DFT results

With r2SCAN, we obtain for an O atom (bonded to 2 In and 1 Zn; 2.73 Å from the defect) at interstitial H (charge -1; as H on metal; nearest metals In at 1.8 Å, In at 2.0 Å, In at 2.9 Å, Zn at 3.0 Å and Zn at 3.0 Å) in amorphous In-Ga-Zn oxide (In:Ga:Zn = 1:1:2) (remark: not checked against measurements; a learned potential made the glass; usually not the lowest form at this charge; includes a lasting rearrangement of the glass; without the cell's charged background, about 0.2 eV higher per unit of positive charge; with the core hole its sign may differ) an O 1s binding energy shift in the initial-state approximation, relative to the O mean in the pristine film of -0.74 eV and an O 1s binding energy shift without final-state effects, relative to the same atom in the absence of the defect of -0.34 eV.
Calculations on an O atom (bonded to 3 In and 1 Ga; 3.09 Å from the defect) at interstitial H (charge -1; as a hydroxyl; nearest metals In at 2.5 Å, In at 2.5 Å, In at 2.8 Å, Zn at 2.8 Å and In at 3.0 Å) in amorphous InGaZnO4 generated with a cooling rate of 270 K/ps with r2SCAN (remark: not checked against measurements; a learned potential made the glass; metals trap two of the electrons, and in HSE06 such forms are almost never as stable as charge +1; without the cell's charged background, about 0.2 eV higher per unit of positive charge; with the core hole its sign may differ) yield an O 1s binding energy shift in the initial-state approximation, relative to the O mean in the pristine film of 0.74 eV and an O 1s binding energy shift without final-state effects, relative to the same atom in the absence of the defect of -0.25 eV.
Calculations on an O atom (bonded to 3 Ga; 3.62 Å from the defect) at an O vacancy holding one H (charge -1; as H on metal; the missing O was bonded to 3 Ga; nearest metals Ga at 1.1 Å, Ga at 1.6 Å, Ga at 2.5 Å, Ga at 3.1 Å and Ga at 3.4 Å) in Ga2O3 (amorphous) with r2SCAN (remark: not checked against measurements; a learned potential made the glass; metals trap two of the electrons, and in HSE06 such forms are almost never as stable as charge +1; without the cell's charged background, about 0.2 eV higher per unit of positive charge; with the core hole its sign may differ) yield an O 1s binding energy shift in the initial-state approximation, relative to the O mean in the pristine film of 0.33 eV and an O 1s binding energy shift without final-state effects, relative to the same atom in the absence of the defect of 0.04 eV.
Calculations on an O atom (bonded to 2 Ga and 1 Zn; 1.90 Å from the defect) at interstitial H (charge +1; as a hydroxyl; nearest metals Ga at 2.3 Å, Ga at 2.4 Å, Ga at 2.5 Å, Ga at 2.5 Å and Ga at 3.1 Å) in amorphous gallium zinc oxide with an atomic Ga:Zn ratio of 5:1 with r2SCAN (remark: not checked against measurements; a learned potential made the glass; without the cell's charged background, about 0.2 eV higher per unit of positive charge; with the core hole its sign may differ) yield an O 1s binding energy shift in the initial-state approximation, relative to the O mean in the pristine film of -0.07 eV and an O 1s binding energy shift without final-state effects, relative to the same atom in the absence of the defect of 0.04 eV.
Calculations on an O atom (bonded to 1 In, 1 Ga and 2 Zn; to 1 In, 1 Ga and 1 Zn without the defect; 2.50 Å from the defect) at an O vacancy holding two H (charge 0; as two H on metals; the missing O was bonded to 1 In, 1 Ga and 1 Zn; nearest metals Zn at 1.5 Å, Ga at 2.0 Å, In at 2.2 Å, Ga at 2.8 Å and Zn at 3.7 Å) in amorphous phase of In-Ga-Zn-O with 2:1:1 cation stoichiometry with r2SCAN (remark: not checked against measurements; a learned potential made the glass; with the core hole its sign may differ) yield an O 1s binding energy shift in the initial-state approximation, relative to the O mean in the pristine film of -0.14 eV and an O 1s binding energy shift without final-state effects, relative to the same atom in the absence of the defect of 0.07 eV.
With r2SCAN, we obtain for an O atom (bonded to 3 In and 1 Zn; 2.80 Å from the defect) at an O vacancy holding two H (charge 0; as two H on metals; the missing O was bonded to 4 In; nearest metals In at 2.3 Å, In at 2.6 Å, In at 2.6 Å, In at 2.8 Å and Zn at 3.0 Å) in amorphous In-Zn oxide (In:Zn = 1:2) (remark: not checked against measurements; a learned potential made the glass; with the core hole its sign may differ) an O 1s binding energy shift in the initial-state approximation, relative to the O mean in the pristine film of 0.14 eV and an O 1s binding energy shift without final-state effects, relative to the same atom in the absence of the defect of 0.14 eV.
With r2SCAN, we obtain for an O atom (bonded to 3 In and 1 Zn; 3.37 Å from the defect) at an O vacancy holding one H (charge +1; as H on metal; the missing O was bonded to 1 In and 3 Zn; nearest metals In at 2.0 Å, Zn at 2.1 Å, Zn at 2.2 Å, Zn at 2.7 Å and Zn at 3.2 Å) in amorphous In-Ga-Zn oxide (In:Ga:Zn = 3:1:1) (remark: not checked against measurements; a learned potential made the glass; without the cell's charged background, about 0.2 eV higher per unit of positive charge; with the core hole its sign may differ) an O 1s binding energy shift in the initial-state approximation, relative to the O mean in the pristine film of 0.04 eV and an O 1s binding energy shift without final-state effects, relative to the same atom in the absence of the defect of 0.07 eV.
With r2SCAN, we obtain for an O atom (bonded to 1 In, 1 Ga and 1 Zn; to 1 In, 1 Ga and 2 Zn without the defect; 2.93 Å from the defect) at an O vacancy holding one H (charge +1; as H on metal; the missing O was bonded to 3 Ga; nearest metals Ga at 1.8 Å, Ga at 2.0 Å, Ga at 2.1 Å, Ga at 2.8 Å and Ga at 3.4 Å) in amorphous phase of In-Ga-Zn-O with 1:4:1 cation stoichiometry (remark: not checked against measurements; a learned potential made the glass; without the cell's charged background, about 0.2 eV higher per unit of positive charge; with the core hole its sign may differ) an O 1s binding energy shift in the initial-state approximation, relative to the O mean in the pristine film of -0.68 eV and an O 1s binding energy shift without final-state effects, relative to the same atom in the absence of the defect of -0.53 eV.
With r2SCAN, we obtain for an O atom (bonded to 3 In and 1 Ga; 3.72 Å from the defect) at interstitial H (charge +1; as a hydroxyl; nearest metals Zn at 2.4 Å, In at 2.5 Å, In at 2.8 Å, In at 3.0 Å and In at 3.1 Å) in amorphous phase of In-Ga-Zn-O with 5:1:3 cation stoichiometry (remark: not checked against measurements; a learned potential made the glass; without the cell's charged background, about 0.2 eV higher per unit of positive charge; with the core hole its sign may differ) an O 1s binding energy shift in the initial-state approximation, relative to the O mean in the pristine film of 0.10 eV and an O 1s binding energy shift without final-state effects, relative to the same atom in the absence of the defect of 0.07 eV.
With r2SCAN, we obtain for an O atom (bonded to 1 In and 3 Zn; 2.62 Å from the defect) at an O vacancy holding two H (charge 0; as two H on metals; the missing O was bonded to 2 In and 1 Ga; nearest metals Ga at 1.8 Å, In at 2.1 Å, Zn at 3.0 Å, In at 3.2 Å and Zn at 3.4 Å) in amorphous phase of In-Ga-Zn-O with 5:1:6 cation stoichiometry (remark: not checked against measurements; a learned potential made the glass; includes a lasting rearrangement of the glass; with the core hole its sign may differ) an O 1s binding energy shift in the initial-state approximation, relative to the O mean in the pristine film of -0.15 eV and an O 1s binding energy shift without final-state effects, relative to the same atom in the absence of the defect of -0.40 eV.
With r2SCAN, we obtain for an O atom (bonded to 1 In, 2 Ga and 1 Zn; 3.17 Å from the defect) at an O vacancy holding one H (charge +1; as H on metal; the missing O was bonded to 3 Ga; nearest metals Ga at 1.9 Å, Ga at 2.3 Å, Ga at 2.3 Å, Zn at 2.5 Å and Ga at 3.4 Å) in amorphous phase of In-Ga-Zn-O with 1:2:1 cation stoichiometry (remark: not checked against measurements; a learned potential made the glass; without the cell's charged background, about 0.2 eV higher per unit of positive charge; with the core hole its sign may differ) an O 1s binding energy shift in the initial-state approximation, relative to the O mean in the pristine film of 0.09 eV and an O 1s binding energy shift without final-state effects, relative to the same atom in the absence of the defect of -0.03 eV.
Calculations on an O atom (bonded to 4 In; 3.50 Å from the defect) at an O vacancy (charge +2; the missing O was bonded to 4 In; nearest metals In at 1.8 Å, In at 2.3 Å, In at 2.7 Å, In at 2.7 Å and In at 3.4 Å) in amorphous indium zinc oxide with an atomic In:Zn ratio of 1:1 with r2SCAN (remark: not checked against measurements; a learned potential made the glass; the structure isn't a minimum in HSE06; includes a lasting rearrangement of the glass; without the cell's charged background, about 0.2 eV higher per unit of positive charge; with the core hole its sign may differ) yield an O 1s binding energy shift in the initial-state approximation, relative to the O mean in the pristine film of 0.14 eV and an O 1s binding energy shift without final-state effects, relative to the same atom in the absence of the defect of -0.12 eV.
Calculations on an O atom (bonded to 2 In and 1 Ga; 2.80 Å from the defect) at an O vacancy (charge +2; the missing O was bonded to 2 In and 1 Ga; nearest metals In at 2.2 Å, In at 2.2 Å, Ga at 2.3 Å, Ga at 3.5 Å and Ga at 3.5 Å) in amorphous indium gallium oxide with an atomic In:Ga ratio of 1:1 with r2SCAN (remark: not checked against measurements; a learned potential made the glass; without the cell's charged background, about 0.2 eV higher per unit of positive charge; with the core hole its sign may differ) yield an O 1s binding energy shift in the initial-state approximation, relative to the O mean in the pristine film of 0.36 eV and an O 1s binding energy shift without final-state effects, relative to the same atom in the absence of the defect of 0.46 eV.
With r2SCAN, we obtain for an O atom (bonded to 3 In and 1 Zn; 2.96 Å from the defect) at an O vacancy (charge 0; the missing O was bonded to 3 In; nearest metals In at 1.9 Å, In at 2.5 Å, In at 2.5 Å, In at 3.1 Å and In at 3.3 Å) in amorphous indium zinc oxide with an atomic In:Zn ratio of 5:1 (remark: not checked against measurements; a learned potential made the glass; it may ionize in a larger cell; with the core hole its sign may differ) an O 1s binding energy shift in the initial-state approximation, relative to the O mean in the pristine film of 0.11 eV and an O 1s binding energy shift without final-state effects, relative to the same atom in the absence of the defect of 0.18 eV.
With r2SCAN, we obtain for an O atom (bonded to 2 In, 1 Ga and 1 Zn; 3.63 Å from the defect) at interstitial H (charge -1; as H on metal; nearest metals Zn at 1.9 Å, In at 1.9 Å, In at 2.1 Å, In at 3.2 Å and In at 3.3 Å) in amorphous phase of In-Ga-Zn-O with 2:2:1 cation stoichiometry (remark: not checked against measurements; a learned potential made the glass; usually not the lowest form at this charge; without the cell's charged background, about 0.2 eV higher per unit of positive charge; with the core hole its sign may differ) an O 1s binding energy shift in the initial-state approximation, relative to the O mean in the pristine film of -0.32 eV and an O 1s binding energy shift without final-state effects, relative to the same atom in the absence of the defect of -0.04 eV.
Calculations on an O atom (bonded to 1 In and 2 Ga; 3.39 Å from the defect) at interstitial H (charge +1; as a hydroxyl; nearest metals Ga at 2.4 Å, In at 2.7 Å, In at 2.7 Å, Ga at 2.9 Å and Ga at 3.1 Å) in amorphous phase of In-Ga-Zn-O with 4:1:1 cation stoichiometry with r2SCAN (remark: not checked against measurements; a learned potential made the glass; without the cell's charged background, about 0.2 eV higher per unit of positive charge; with the core hole its sign may differ) yield an O 1s binding energy shift in the initial-state approximation, relative to the O mean in the pristine film of 0.42 eV and an O 1s binding energy shift without final-state effects, relative to the same atom in the absence of the defect of -0.01 eV.